[transition-state theory on optB88-vdW//r2SCAN+rVV10] bare TiN(100) slab, reaction C4H10N* → C4H8 + NH2* at a full inhibitor layer of butylamine (bound by BuNH2 → C4H10N* + ½ H2; 5.6 per nm²), lateral cell area: 1.78 nm² (remark: r2SCAN+rVV10 missed its lab check on layers' densities and losses; with estimated vibrations): lg(k_forward/s⁻¹) at 250 °C = -10.0